Calculated properties

- wurtzite AlN (P63mc), Au on Al's site, charge -1, spin 1/2, about C3v symmetry, nucleus: Al with 4 N at 1.89 to 1.91 Å, 4.96 Å from the atom with the most spin: PBEsol on HSE06 geometries (remark: the isotropic part lacks core polarization) ²⁷Al isotropic hyperfine coupling constant 13.8 MHz, ²⁷Al anisotropic hyperfine constant b (A∥ = a + 2b) 1.72 MHz
- GaP (gallium phosphide), Nb_Ga, charge +1, spin 1/2, about D2d symmetry, nucleus: P with 4 Ga at 2.35 to 2.36 Å, 4.55 Å from the atom with the most spin, mean of 4 alike: DD-PBE0 on HSE06 geometries (remark: the isotropic part lacks core polarization) ³¹P Fermi contact hyperfine constant -1.51 MHz, ³¹P anisotropic hyperfine coupling constant b (A∥ = a + 2b) 1.15 MHz
- HfO2 (hafnia) (#29), Ta_Hf, charge 0, spin 1/2, about C1 symmetry, nucleus: Hf with 7 O at 2.04 to 2.25 Å, 3.52 Å from the atom with the most spin: r²SCAN on HSE06 geometries (remark: the electron may be partly the host's own) Voronoi atomic spin population ρ 0.003 electrons
- amorphous GaZnO_x (Ga/Zn = 2/1), Zn atom (bonded to 4 O; 3.69 Å from the defect) at an O vacancy (charge 0; the missing O was bonded to 2 Ga and 1 Zn; nearest metals Ga at 1.5 Å, Ga at 1.6 Å, Zn at 1.6 Å, Zn at 3.7 Å and Ga at 3.8 Å): LAK on r²SCAN geometries (remark: such values missed their lab check; a learned potential made the glass) zinc-67 quadrupolar coupling C_Q 27.2 MHz
- INT2 on the aqueous-phase pathway for Si–N bond breaking by H3PO4 in the Si(NH2)2(OH)-NHSiH3 cluster model of silicon nitride, 4 further explicit waters, etchant at 1 mol/L, associative path; at this point: adduct: B3LYP-D4/C-PCM length of the Si–N bond to the leaving group 1.721 angstrom
- ZrN (Fm-3m), in tension along [211], other stresses relaxed: r²SCAN [01-1] lateral strain at a longitudinal tensile strain of 15% -2.7 %, [01-1] lateral strain at a longitudinal tensile strain of 16% -2.8 %, [01-1] lateral strain at a longitudinal tensile strain of 17.5% -3.1 %, [01-1] lateral strain at a longitudinal tensile strain of 20% -3.4 %
- stibnite antimony sulfide, Al_Sb, Wyckoff position 4c, coordinated by 5 S at 2.70 Å on average, μ_Al = 0 eV and μ_Sb = 0 eV referenced to the elemental phases: r²SCAN+rVV10 with HSE06 band edges (remark: a lower state may be missing; not checked against measurements) formation energy in the 0 charge state with the Fermi level at the valence band maximum -1.73 eV, formation energy in the -1 charge state with the Fermi level at the valence band maximum -0.01 eV, formation energy in the -2 charge state with the Fermi level at the valence band maximum 1.33 eV, defect formation energy with E_F halfway between the VBM and CBM -1.73 eV
- AlMo3 (#223), migration of the P interstitial, P2 pressure of 1 bar, dilute limit assumed, compound phases excluded: r²SCAN+rVV10 + harmonic transition-state theory on rescaled r²SCAN geometries and vibrations (remark: not checked against measurements) base-10 logarithm of the permeability in atoms per meter per second at 100 °C -30.0, base-10 logarithm of the permeability in atoms per meter per second at 400 °C -8.8, base-10 logarithm of the permeability in atoms per meter per second at 800 °C 1.1
- V_O–N complex near the SiO2/polar GaN interface, 0.7 Å deep in a-SiO2 on Ga-face GaN (0001), interface 1: r²SCAN (remark: one site in one model; shallow levels aren't counted) thermodynamically stable charge state for E_F at the GaN valence band maximum 1 e, lowest-energy charge state with the Fermi level at the GaN CBM -1 e
- a single C adatom on monolayer h-BN: r²SCAN+rVV10 (remark: this method missed its lab check on barriers; the adatom is metastable, as it's lower once it enters or rearranges the surface; assumes that the spin changes freely along the path) hopping barrier along the easiest diffusion direction 0.715 eV
- reaction Ti(N(CH3)2)3Cp(g) + 2 SiH3N(CH3)2(g) → TiSi2(s) + CpH(g) + 3 HN(CH3)2(g) + 2 CH3NCH2(g) + 2 H2(g): RPBE//rev-vdW-DF2 (remark: this method missed its lab check, putting depositions too far uphill) ΔE_el for the reaction 2.06 eV, Gibbs free energy of reaction at 200 °C and 1 bar partial pressure of each gas -1.41 eV, Gibbs free energy of reaction at 300 °C and 1 bar partial pressure of each gas -2.09 eV, Gibbs free energy of reaction at 400 °C and 1 bar partial pressure of each gas -2.77 eV
- α-cristobalite SiO2(101) with a single-silanol density of 4.9 nm⁻², reaction O-AlCl2* + H2 → O-AlHCl* + HCl (co-reactant's ligand exchange; following O-H* + AlCl3 → O-AlCl2* + HCl; the grafted Al is bonded to one O and one OH of the surface), 1.63 nm² supercell: r²SCAN+rVV10 calculated energy gap of the unreacted thin slab including surface states 6.41 eV, calculated transition-state bandgap of the thin slab with surface states included 5.83 eV, calculated E_LUMO − E_HOMO of the thin slab after the step (surface states counted, any volatile product removed) 6.12 eV
- Si(110), with one H on each top Si atom, etch step (*Si)(*SiH)2SiH + H2O(g) → (*SiH)2SiH(OH) + *SiH (H2O breaking the Si-Si back bond), 1.25 nm² cell: r²SCAN+rVV10 (remark: the product has a lower form) change Δp in the outward component of the cell's electric dipole moment from the starting surface to the final state with products adsorbed -0.06 e Å
- V_Si + 4 H near the Si3N4/Si(001) interface, 3.8 Å deep in Si, measured from interface 1: HSE (remark: one site in one model) total spin magnetic moment (q = +1) 1 Bohr magnetons, largest local magnetic moment by Hirshfeld analysis, on Si, charge state +1 0.49 Bohr magnetons
- (0001)-oriented beta-Si3N4 with surface concentrations of 6.0 NH2/nm2 and 6.0 NH/nm2, reaction N-H* + SiMe2Cl2 → N-SiMe2Cl* + HCl (first ligand exchange), 1.50 nm² supercell: HSE06-D3(BJ)//r²SCAN+rVV10 with a CCSD(T) cluster correction (remark: not checked against measurements; other bonds change too) energy of the separated products relative to the separated reactants -0.15 eV, E(adsorbed products before desorption) − E(separated reactants) -1.07 eV, volatile by-product desorption energy 0.93 eV
- the reaction Al(C2H5)* → Al* + C2H5* on Al/Cu-terminated η2-CuAl(001) (axes b < c < a): harmonic transition-state theory on RPBE//rev-vdW-DF2 log10 of the rate constant of the forward reaction in s⁻¹ at 200 °C 5.4, log10 of the rate constant of the forward reaction in s⁻¹ at 300 °C 6.5, log10 of the rate constant of the forward reaction in s⁻¹ at 400 °C 7.3, log10 of the site-normalized backward rate constant in s⁻¹ at unit coverages, 300 °C 6.9
- amorphous In-Ga-Zn-O (In:Ga:Zn = 2:3:1), O atom (neighbours Zn at 1.90 Å (which has 4 O), Ga at 2.06 Å (5 O), In at 2.15 Å (6 O), In at 2.33 Å (6 O)), quench 6, defect-free, rearranged to lower energy, 1 eV broadening, energies calibrated to expt. ZnO peak: LAK with a full core hole on r²SCAN geometries (remark: such values missed their lab check; a learned potential made the glass) leading-edge position of the O K-edge XAS at σ_abs = 0.25 Mb 532.04 eV, E_centroid (O K-edge XAS, 528–548 eV) 537.94 eV, energy position of peak 1 of 3 in the O K-edge X-ray absorption near-edge structure 533.7 eV, position of the 2nd of 3 oxygen K-edge absorption peaks 538.1 eV, O K-edge photoabsorption peak location (no. 3 of 3) 543.2 eV
- clean Ru(0001), band of the umbrella of CH3 bonded to Si (one mode per cell) at the reacting site after the step SiHMe3 → SiMe3* + H*, cell area 1.0 nm²: r²SCAN+rVV10 (remark: not checked against measurements; the product may have lower forms) per-cell infrared absorption intensity for light polarized normal to the surface 1.7 km/mol
- a shorted capacitor of polar (Pca21) Hf0.5Zr0.5O2 (001) between Ti-ended TiN(111) electrodes, 8 cation planes thick, ordered alloy, rock-salt TiN strained to fit the film, abrupt single-domain model, polarization counted from cubic fluorite, with 1 O removed for each outermost cation at its top interface, polarized away from the top interface: TASK on r²SCAN+rVV10 geometries (remark: not checked against measurements; the film became distorted at an interface) out-of-plane electric field E_z inside the film (negative if antiparallel to P) -4.8 MV/cm
- amorphous In-Ga-Zn-O (In:Ga:Zn = 1:1:2), Ga atom (bonded to 4 O; 3.75 Å from the defect) at an O vacancy with one H 3.1 Å away (charge -1; as H on metal; the missing O was bonded to 2 Ga and 1 Zn; the metals nearest to the vacant site are In at 1.8 Å, Zn at 2.1 Å, Ga at 2.7 Å, In at 3.0 Å and Ga at 3.1 Å): HSE06 on r²SCAN geometries (remark: such values missed their lab check; a learned potential made the glass; it may ionize in a larger cell; metals trap two of the electrons, and in HSE06 such forms are almost never as stable as charge +1; the sign means little, as η is near 1) ⁷¹Ga quadrupole coupling C_Q (eQV_zz/h) 17.2 MHz
- the reaction AlH3(N(CH3)3)* → AlH2(N(CH3)3)* + H* on Al-terminated Al3Ti(110) precovered with 7.1 Br per nm², 1.4 nm² cell: rev-vdW-DF2 (remark: this method missed its lab check on clean surfaces' barriers; the layer has a lower arrangement that the search missed; the surface itself rearranges; the layer rearranges into a higher form than its reference, and a lower one may exist; the search may have missed a lower arrangement of the layer; may include a further rebuilding of the surface; it binds differently on the clean surface) transition-state energy relative to that on the clean surface, both referenced to the gas phase 0.51 eV
- dissociation of adsorbed AlH2(N(CH3)3) into adsorbed AlH(N(CH3)3) and an adsorbed H atom on the Al-terminated (100) surface of NiAl: harmonic transition-state theory on r²SCAN+rVV10//rev-vdW-DF2 (remark: the same calculation in rev-vdW-DF2 missed its lab check on barriers) log10 of the rate constant of the forward reaction in s⁻¹ at 200 °C 9.4, log10 of the rate constant of the forward reaction in s⁻¹ at 300 °C 10.1, log10 of the rate constant of the forward reaction in s⁻¹ at 400 °C 10.6, log10 of the site-normalized backward rate constant in s⁻¹ at unit coverages, 300 °C 8.0
- perovskite SrTiO3:Na,Nb (1 Na_Sr + 1 Nb_Ti per 8 f.u.), one SQS model, zero stress, Cm phase, pseudocubic setting a ≤ b ≤ c, monodomain state at 0 K, mechanically clamped: r²SCAN+rVV10 with PBEsol's Born charges and ε∞ (remark: this method missed its lab check; a very soft mode makes the permittivity uncertain along one axis; the cell is polar, so this may be a frozen ferroelectric's response; its force constants are noisier than usual; omits the quantum motion that keeps real SrTiO3 non-polar) Tr(ε_static)/3 137, a-axis static dielectric constant 111, static permittivity ε_b 149, zero-frequency relative permittivity for E ∥ c 149
- ZnO (zinc oxide), V_O-Ag_Zn associate, ground-state configuration in each charge state: HSE (remark: not checked against measurements) ε(+2/+1) − E_VBM at ΔV/V = -1.5% (hydrostatic) 0.192 eV, ε(+2/+1) − E_VBM at ΔV/V = +1.5% (hydrostatic) 0.314 eV, thermodynamic transition level ε(+2/+1) relative to the valence band maximum under +2% biaxial strain in the (001) plane 0.510 eV, Fermi level above E_V at which the stable charge state changes between +2 and +1, for the lowest-energy defect orientation at -1% strain under uniaxial stress along [100] 0.216 eV, Fermi level above E_V at which the stable charge state changes between +2 and +1, for the lowest-energy defect orientation at +1% strain under uniaxial stress along [100] 0.304 eV
- F interstitial near the amorphous HfO2/amorphous In3GaZn2O8 interface, host a-HfO2, depth from interface 2: 0.6 Å, bonded neighbors: 1 Hf at q = +1, 2 Hf at q = -1: HISS (remark: one site in one model; a metastable level in HSE06; includes a wider rearrangement of the stack; involves a charge at which the stack's own anions bond to each other; not converged with the cell's size; the same calculation in HSE06 missed its lab check) +1/0 trap level above the valence band edge of amorphous In3GaZn2O8 2.21 eV
- α-Al2O3 (R-3c), N on O's site next to N on O's site, charge +1, C1 symmetry, local vibrational mode: the only one, mainly a stretch of N-N: PBEsol at r²SCAN's lattice (remark: its lab check passed, but had no case like this) harm. freq. 989 cm-1
- cleavage of the Sn–O bond by H2O2 (O–O bond retained) in water for the Sn(OH)2F-OSn(OH)3 cluster model of SnO2, 3 additional explicit waters, etchant concentration 1 mol/L, via initial coordination of the entering group to the metal: ωB97M-V/C-PCM//B3LYP-D4 (remark: this method missed its lab check; the metal has fewer neighbors than in many solids, so may react far more easily than its film; the metal may hold too few waters; ωB97M-V's barriers on metals are below measured ones; forms with a further bridge, which can be much lower, were left out) Gibbs free energy barrier at 25 °C (largest rise from the reactants or any preceding minimum) 58.6 kJ mol⁻¹, per-bond log10 TST rate (rate in s⁻¹) for 1 M etchant at T = 25 °C 2.5
- amorphous-phase Ta3N5, reaction Ta-N + H2 → Ta-H + H-N of one molecule with one Ta-N bond, one typical bond, r = 2.18 Å, θ(Ta–N–Ta) = 92°/95° to it, nearest neighbors of attacked Ta: 6 N, of leaving N: 3 Ta: r²SCAN+rVV10 (remark: barely checked against measurements; a learned potential made the glass; probably about 0.2 eV too low, to judge by coupled cluster on molecules; the search is unsure in glasses with a metal; the attacked bond doesn't fully break) energy of the activated complex relative to the free gas and the bare glass 1.98 eV
- cluster of 4 W atoms on the clean rutile TiO2(110) surface, before reaction with the surface: rev-vdW-DF2 (remark: the same calculation in r2SCAN+rVV10 missed its lab check; depends on the slab's thickness) E(heaped or upright) − E(flat-lying) 0.01 eV
- reaction WOCl4 + CH3CH(CH3)OH → WO(CH3CH(CH3)O)Cl3 + HCl in the gas phase: r²SCAN-D4//ωB97X-D3(BJ) (remark: the same calculation in ωB97M-V missed its lab check on transition metals' reaction enthalpies) heat of reaction ΔH at 298 K -38.7 kJ mol⁻¹
- CH3CH2CH3(a) → CH3CH2CH2(a) + H(a) on the Ir(100) facet: r²SCAN+rVV10//rev-vdW-DF2 (remark: the same calculation in rev-vdW-DF2 missed its lab check) energy barrier for the surface reaction from the adsorbed initial state 0.30 eV, apparent activation barrier, referenced to the gas-phase reactant -0.28 eV
- formation of Al(CH2)(CH3)2 and CHF3 from Al(CH3)3 and CF3 via gas-phase abstraction: PW6B95-D3(BJ)//ωB97X-D3(BJ) (remark: the same calculation in ωB97M-V missed its lab check on activation energies) doublet TS enthalpy relative to isolated reactants (T = 298 K) 24.4 kJ mol⁻¹